DFT results

At the PET-OMat-S+D3(BJ) (machine-learned potential) level, a neutral Sc vacancy (site 2 of 2) in Sc3Y2N5 in No. 139 (50-atom cell, from the pure elements) shows a defect formation energy of 8.97 eV.

At the SevenNet-0+D3(BJ) (machine-learned potential) level, a neutral S vacancy (site 4 of 5) in ordered MoS1.25Se0.75 in No. 156 (36-atom cell, from the pure elements) shows a defect formation energy of 3.16 eV.

At the optB88-vdW level, a neutral Zn vacancy (site 1 of 3) in ordered Mg0.5Zn0.5O in No. 156 (36-atom cell, from the pure elements) (remark: doubtful: it includes the strain energy of another functional's geometry) shows a defect formation energy of 6.26 eV.

According to DFT-LDA, a neutral N vacancy (site 3 of 3) in Ga2Al2N3P in No. 8 (32-atom cell, from the pure elements) (remark: doubtful: it includes the strain energy of another functional's geometry) has a defect formation energy of 3.92 eV.

Measurements on Ta (bcc, Im-3m) find a vacancy formation energy of 3.1 eV (quenched resistivity). According to EAM (force field), a neutral lattice vacancy in α-elemental tantalum (32-atom cell, from the pure elements) has a defect formation energy of 2.80 eV.

According to GGA-PBEsol, a neutral O vacancy (site 1 of 3) in ScInAl2O6 in No. 164 (30-atom cell, from the pure elements) has a defect formation energy of 6.65 eV.

At the GGA-PBE level, neutral interstitial Hg in Hg2ZnS3 in No. 156 (24-atom cell, from the pure elements) shows a defect formation energy of 2.23 eV.

According to PET-MAD-S 1.6 (machine-learned potential), a neutral Si vacancy (site 1 of 3) in SiSn in Imm2 (30-atom cell, Si-rich) has a defect formation energy of 2.11 eV.

At the vdW-DF2 level, a neutral S vacancy (next to 3 Mg and 1 Zn) in ordered Mg0.5Cd0.25Zn0.25S in No. 160 (32-atom cell, from the pure elements) (remark: doubtful: it includes the strain energy of another functional's geometry) shows a defect formation energy of 3.98 eV.

At the DFT-LDA level, a neutral Te vacancy (site 1 of 5) in ordered MoS0.75Te1.25 in No. 6 (24-atom cell, from the pure elements) (remark: doubtful: it includes the strain energy of another functional's geometry) shows a defect formation energy of 2.87 eV.

At the MACE-MPA-0 (machine-learned potential) level, a neutral Al vacancy in wurtzite aluminium nitride in No. 186 (under +2.4% of biaxial strain in the (0001) plane, 48-atom cell, N-rich) shows a defect formation energy of 4.97 eV.

At the r²SCAN level, a neutral vanadium vacancy in TaV2 Laves phase in No. 227 (24-atom cell, V-rich) shows a defect formation energy of 2.79 eV.

According to GGA-PBEsol, neutral interstitial Li in B32 lithium aluminide (32-atom cell, Al-rich) has a defect formation energy of 2.05 eV.

According to MACE-MPA-0 (machine-learned potential), a neutral N antisite on the P site in Al2NP in No. 156 (36-atom cell, from the pure elements) has a defect formation energy of -1.59 eV.

According to SevenNet-l3i5 (machine-learned potential), a neutral Ge antisite on the Si site (next to 3 Ge and 1 Si) in ordered Si0.5Ge0.5 in No. 8 (36-atom cell, Ge-rich) has a defect formation energy of -0.03 eV.

At the PET-OMAD-S (machine-learned potential) level, a neutral Si vacancy (site 2 of 2) in Pd6Si2Ge in No. 143 (27-atom cell, from the pure elements) shows a defect formation energy of 2.57 eV.

At the GGA-PBEsol level, a neutral Ir vacancy in LiIrGa2 in No. 139 (under +1.5% of biaxial strain in the (001) plane, 32-atom cell, from the pure elements) shows a defect formation energy of 2.04 eV.

At the SCAN level, neutral interstitial Ga in GaSc5N6 in No. 6 (24-atom cell, from the pure elements) (remark: doubtful: it includes the strain energy of another functional's geometry) shows a defect formation energy of 4.57 eV.

According to r²SCAN, a neutral Se vacancy in ordered NaLiTe0.5Se0.5 in No. 160 (24-atom cell, from the pure elements) (remark: doubtful: the cell isn't fully relaxed) has a defect formation energy of 4.46 eV.

According to PET-MAD-S 1.6 (machine-learned potential), a neutral Se vacancy (site 3 of 5) in ordered WSe1.25Te0.75 in No. 1 (24-atom cell, from the pure elements) (remark: doubtful: it includes the strain energy of another functional's geometry) has a defect formation energy of 3.52 eV.

At the GGA-PBEsol level, a neutral Al vacancy (site 2 of 2) in ordered In0.5Ga0.5AlO3 in No. 146 (40-atom cell, from the pure elements) shows a defect formation energy of 11.81 eV.

According to r²SCAN, a neutral Mo vacancy in orthorhombic molybdenum digermanide (24-atom cell, Mo-rich) (remark: doubtful: it includes the strain energy of another functional's geometry) has a defect formation energy of 2.88 eV.

At the r2SCAN+rVV10 level, a neutral O interstitial in BaCaNb2O6 in Amm2 (30-atom cell, from the pure elements) (remark: doubtful: it includes the strain energy of another functional's geometry) shows a defect formation energy of -2.54 eV.

At the r²SCAN level, a neutral Zr antisite on the Ti site in ordered Zr0.5Ti0.5N in No. 166 (28-atom cell, from the pure elements) shows a defect formation energy of 0.09 eV.